compound, case, functional, remark, Ga-Cl distance at the transition state (a bond that the reaction forms) [Å], scissile Cl–H bond length in the transition structure [Å]
bare In0.5Ga0.5As(110), "etch step *GaCl2 + HCl(g) → *GaCl2-Cl + H (on 1 As), where Cl is shared with Ga (HCl splitting its H-Cl bond; once the site has reacted with 2 HCl), 1.46 nm² cell", r2SCAN+rVV10, the alloy is an ordered stand-in; the molecule first splits at other atoms; the reference surface relaxed to a lower form; the saddle covers only a later part of the step; the site starts with other ligands than the equation's, 3.05, 3.14